* indium(III) selenide in #164: r2SCAN meta-GGA electron-phonon coupling strength calculated with r2SCAN for 0.1 added electrons per atom 0.30, α²F-weighted log-average phonon energy from r2SCAN with 0.1 excess electrons per atom 11.9 meV, anisotropic T$_{c}$ at a doping of 0.1 electrons per atom (r2SCAN) 0.0 K, superconducting critical temperature T$_{c}$ with 0.1 added electrons per atom in r2SCAN 0.0 K
* CuPt-ordered GaAlAs2 in R3m: r2SCAN meta-GGA electron-phonon coupling strength calculated with r2SCAN for 0.1 added electrons per atom 0.50, α²F-weighted log-average phonon energy from r2SCAN with 0.1 excess electrons per atom 12.1 meV, anisotropic T$_{c}$ at a doping of 0.1 electrons per atom (r2SCAN) 1.4 K, superconducting critical temperature T$_{c}$ with 0.1 added electrons per atom in r2SCAN 1.4 K
* AlGa$_{3}$Sb$_{4}$ in #215: r2SCAN meta-GGA electron-phonon coupling strength calculated with r2SCAN for 0.1 added electrons per atom 0.63, α²F-weighted log-average phonon energy from r2SCAN with 0.1 excess electrons per atom 7.7 meV, anisotropic T$_{c}$ at a doping of 0.1 electrons per atom (r2SCAN) 2.1 K, superconducting critical temperature T$_{c}$ with 0.1 added electrons per atom in r2SCAN 2.1 K
* beta-gallium telluride: r2SCAN meta-GGA electron-phonon coupling strength calculated with r2SCAN for 0.1 added electrons per atom 1.07, α²F-weighted log-average phonon energy from r2SCAN with 0.1 excess electrons per atom 7.1 meV, anisotropic T$_{c}$ at a doping of 0.1 electrons per atom (r2SCAN) 6.5 K, superconducting critical temperature T$_{c}$ with 0.1 added electrons per atom in r2SCAN 6.4 K
* chalcopyrite zinc silicon arsenide: r2SCAN meta-GGA (remark: the doped crystal may be unstable) electron-phonon coupling strength calculated with r2SCAN for 0.1 added electrons per atom 0.80, α²F-weighted log-average phonon energy from r2SCAN with 0.1 excess electrons per atom 13.8 meV, anisotropic T$_{c}$ at a doping of 0.1 electrons per atom (r2SCAN) 7.1 K, superconducting critical temperature T$_{c}$ with 0.1 added electrons per atom in r2SCAN 6.9 K
* Ca$_{4}$SrO$_{5}$ in #12: r2SCAN meta-GGA electron-phonon coupling strength calculated with r2SCAN for 0.1 added electrons per atom 0.26, α²F-weighted log-average phonon energy from r2SCAN with 0.1 excess electrons per atom 33.6 meV, anisotropic T$_{c}$ at a doping of 0.1 electrons per atom (r2SCAN) 0.0 K, superconducting critical temperature T$_{c}$ with 0.1 added electrons per atom in r2SCAN 0.0 K
* CdI2-type silicon disulfide: r2SCAN meta-GGA electron-phonon coupling strength calculated with r2SCAN for 0.1 added electrons per atom 0.37, α²F-weighted log-average phonon energy from r2SCAN with 0.1 excess electrons per atom 27.5 meV, anisotropic T$_{c}$ at a doping of 0.1 electrons per atom (r2SCAN) 0.8 K, superconducting critical temperature T$_{c}$ with 0.1 added electrons per atom in r2SCAN 0.7 K